Simulation summary

compound, space group, system, functional, remark, result
CuAg, P4/mmm, -2.25% strain applied along the [110] axis, WC, -, DOS near EF (about ±0.2 eV) 0.287 states/eV per atom; mean magnitude of the group velocity on the Fermi surface 10.01 10⁵ m/s
Lu3C2, P-3m1, on the lattice of Sc3C2, r²SCAN, -, DOS near EF (about ±0.2 eV) 0.597 states/eV per atom; polycrystalline shear modulus in the Voigt-Reuss-Hill approximation 45.68 GPa; E_Hill 120.2 GPa; elastic stiffness constant C11 244.6 GPa; elastic stiffness constant C12 87.00 GPa; elastic stiffness constant C13 48.73 GPa
Ga4Zn5Ag, R-3m, -, SOGGA, -, DOS near EF (about ±0.2 eV) 0.284 states/eV per atom
In3Pd2Y3, P-62m, -1.6% biaxial strain parallel to (0001), r²SCAN, -, DOS near EF (about ±0.2 eV) 0.614 states/eV per atom; mean biaxial stress (tension positive) -1.783 GPa
Bi4In2Ba3, C2/m, -, r²SCAN, -, DOS near EF (about ±0.2 eV) 0.151 states/eV per atom
Ti2Fe7, Fmmm, -, GGA-PBEsol, -, DOS near EF (about ±0.2 eV) 1.172 states/eV per atom; spin polarization P close to the Fermi level 3.70 %; polycrystalline shear modulus in the Voigt-Reuss-Hill approximation 61.83 GPa; E_Hill 165.4 GPa; largest local spin magnetic moment μ_spin 1.848 μB; ν_VRH 0.337
Al3AsSeS2, Cm, -, r²SCAN+rVV10, -, DOS near EF (about ±0.2 eV) 0.385 states/eV per atom
Mo4RuNb, Cmmm, -, MS-B86bl, -, DOS near EF (about ±0.2 eV) 0.860 states/eV per atom
InZn2Ni, P6_3/mmc, keeping the NiZn2Al lattice, r²SCAN, -, DOS near EF (about ±0.2 eV) 0.225 states/eV per atom
Sn3Pd2, P6_3/mmc, -4.5% biaxial strain parallel to (10-10), r²SCAN, -, DOS near EF (about ±0.2 eV) 0.294 states/eV per atom; strain energy Es 34.43 meV per atom; mean biaxial stress (tension positive) -5.743 GPa
InRhTa4, I422, -, optB86b-vdW, -, DOS near EF (about ±0.2 eV) 0.969 states/eV per atom
Zr4CoPdP2, Pm, -, optB88-vdW, -, DOS near EF (about ±0.2 eV) 0.720 states/eV per atom
NbHf2Si2Ge, Cmmm, -, GGA-PBEsol, doubtful, DOS near EF (about ±0.2 eV) 0.472 states/eV per atom
Ta3Mo5, Imm2, -, optB88-vdW, -, DOS near EF (about ±0.2 eV) 0.496 states/eV per atom
NiAgPd2In2, P3m1, -, TM, -, DOS near EF (about ±0.2 eV) 0.452 states/eV per atom
Sc2YS3, P-3m1, -1% strain applied along the [11-20] axis, mTASK, -, DOS near EF (about ±0.2 eV) 0.442 states/eV per atom